We ran SevenNet-l3i5 (machine-learned potential) on CoCuAl in Pm, monoclinic and found that its mean atomic volume is 12.1 A^3/atom.
We ran PET-OMat-S (machine-learned potential) on ordered Al0.75In0.25N in Pm-3m, cubic (under uniaxial strain of -3% in the [110] direction) and found that its mean atomic volume is 9.6 A^3/atom.